Calculated properties

Calculations on a tetragonal Mo-Cr compound Mo₂Cr(110) slab (space group I4/mmm) (slab thickness = 8.7 Å) with DFT-PBEsol (remark: doubtful) yield a calculated band gap of 0.00 eV.
Calculations on cubic scandium titanium aluminum nitride (Sc₆TiAlN₈) (space group Fm-3m) with LAK yield a density of states within about 0.4 eV of the Fermi level of 0.137 states/eV per atom.